Simulation summary

LAK predicts that In2LiRu [Fm-3m, No. 225] (r²SCAN geometry) has a ρλ at constant λ of 9.89 ×10⁻¹⁶ Ω m².

r²SCAN+SOC gives In3Lu5 [P6_3/mcm, No. 193] (r²SCAN geometry) (remark: a lower, magnetic state may exist) a ρ₀λ product along a (constant mean free path approximation) of 29.5 ×10⁻¹⁶ Ω m², a resistivity–mean free path product for transport along c, constant-λ approximation of 22.6 ×10⁻¹⁶ Ω m² and a ratio λ/⟨σ⟩ of mean free path to direction-averaged conductivity (constant λ) of 26.8 ×10⁻¹⁶ Ω m².

GGA-PBEsol gives Ge3LaTi [P6_3/mmc, No. 194] (r²SCAN geometry) a ρ₀λ product along a (constant mean free path approximation) of 36.4 ×10⁻¹⁶ Ω m², a resistivity–mean free path product for transport along c, constant-λ approximation of 32.1 ×10⁻¹⁶ Ω m² and a ratio λ/⟨σ⟩ of mean free path to direction-averaged conductivity (constant λ) of 34.9 ×10⁻¹⁶ Ω m².

GGA-PBEsol predicts that Au5K [P6/mmm, No. 191] (r²SCAN geometry) has a ρ₀λ product along a (constant mean free path approximation) of 21.5 ×10⁻¹⁶ Ω m², a resistivity–mean free path product for transport along c, constant-λ approximation of 12.9 ×10⁻¹⁶ Ω m² and a ratio λ/⟨σ⟩ of mean free path to direction-averaged conductivity (constant λ) of 17.6 ×10⁻¹⁶ Ω m².

LAK gives B4NiSc [Pbam, No. 55] (r2SCAN-optimized geometry with lattice parameters c < a < b) a ρ₀λ product along a (constant mean free path approximation) of 18.3 ×10⁻¹⁶ Ω m², a resistivity–mean free path product for transport along b, constant-λ approximation of 30.2 ×10⁻¹⁶ Ω m², a resistivity–mean free path product for transport along c, constant-λ approximation of 11.1 ×10⁻¹⁶ Ω m² and a ratio λ/⟨σ⟩ of mean free path to direction-averaged conductivity (constant λ) of 16.8 ×10⁻¹⁶ Ω m².

r²SCAN gives As2NiZr2 [P6_3/mmc, No. 194] (r²SCAN geometry) a ρ₀λ product along a (constant mean free path approximation) of 46.2 ×10⁻¹⁶ Ω m², a resistivity–mean free path product for transport along c, constant-λ approximation of 44.0 ×10⁻¹⁶ Ω m² and a ratio λ/⟨σ⟩ of mean free path to direction-averaged conductivity (constant λ) of 45.5 ×10⁻¹⁶ Ω m².

r²SCAN+SOC gives Hg2Sr3 [P4/mbm, No. 127] (r²SCAN geometry) (remark: a lower, magnetic state may exist) a ρ₀λ product along a (constant mean free path approximation) of 41.2 ×10⁻¹⁶ Ω m², a resistivity–mean free path product for transport along c, constant-λ approximation of 24.0 ×10⁻¹⁶ Ω m² and a ratio λ/⟨σ⟩ of mean free path to direction-averaged conductivity (constant λ) of 33.2 ×10⁻¹⁶ Ω m².

HSE predicts that A15 AuZr3 [Pm-3n, No. 223] (r²SCAN geometry) has a ρλ at constant λ of 15.8 ×10⁻¹⁶ Ω m².

LAK predicts that CSnTi2 MAX phase [P6_3/mmc, No. 194] (remark: not checked against measurements) has a ρ₀λ product along a (constant mean free path approximation) of 10.3 ×10⁻¹⁶ Ω m², a resistivity–mean free path product for transport along c, constant-λ approximation of 26.9 ×10⁻¹⁶ Ω m² and a product of bulk resistivity and electron mean free path, averaged over current directions, with constant mean free path of 13.0 ×10⁻¹⁶ Ω m².

GGA-PBEsol predicts that Rh2Ta [Pnma, No. 62] (r2SCAN-relaxed structure, b < a < c) has a ρ₀λ product along a (constant mean free path approximation) of 29.8 ×10⁻¹⁶ Ω m², a resistivity–mean free path product for transport along b, constant-λ approximation of 24.8 ×10⁻¹⁶ Ω m², a resistivity–mean free path product for transport along c, constant-λ approximation of 18.2 ×10⁻¹⁶ Ω m² and a ratio λ/⟨σ⟩ of mean free path to direction-averaged conductivity (constant λ) of 23.3 ×10⁻¹⁶ Ω m².

LAK gives L21 Cu2GaSc (r²SCAN geometry) a ρλ at constant λ of 13.7 ×10⁻¹⁶ Ω m².

r²SCAN predicts that Pd2Zr [I4/mmm, No. 139] (r²SCAN geometry) (remark: the lattice has imaginary phonons at 295 K in one or more functionals) has a ρ₀λ product along a (constant mean free path approximation) of 10.4 ×10⁻¹⁶ Ω m², a resistivity–mean free path product for transport along c, constant-λ approximation of 22.2 ×10⁻¹⁶ Ω m² and a ratio λ/⟨σ⟩ of mean free path to direction-averaged conductivity (constant λ) of 12.7 ×10⁻¹⁶ Ω m².

LAK predicts that Rh3InPbS2 [R-3m] (r2SCAN structure) has a ρ₀λ product along a (constant mean free path approximation) of 35.8 ×10⁻¹⁶ Ω m², a resistivity–mean free path product for transport along c, constant-λ approximation of 109 ×10⁻¹⁶ Ω m² and a ratio λ/⟨σ⟩ of mean free path to direction-averaged conductivity (constant λ) of 46.1 ×10⁻¹⁶ Ω m².

r²SCAN+SOC predicts that AgMo6Se8 [R-3, No. 148] (r²SCAN geometry) has a ρ₀λ product along a (constant mean free path approximation) of 42.3 ×10⁻¹⁶ Ω m², a resistivity–mean free path product for transport along c, constant-λ approximation of 38.3 ×10⁻¹⁶ Ω m² and a ratio λ/⟨σ⟩ of mean free path to direction-averaged conductivity (constant λ) of 40.9 ×10⁻¹⁶ Ω m².

LAK gives HfSiSe [P4/nmm] (r2SCAN structure) a ρ₀λ product along a (constant mean free path approximation) of 22.4 ×10⁻¹⁶ Ω m², a resistivity–mean free path product for transport along c, constant-λ approximation of 160 ×10⁻¹⁶ Ω m² and a ratio λ/⟨σ⟩ of mean free path to direction-averaged conductivity (constant λ) of 31.4 ×10⁻¹⁶ Ω m².

LAK gives AuCu3-type Ga3Sc (r²SCAN geometry) a ρλ at constant λ of 9.78 ×10⁻¹⁶ Ω m².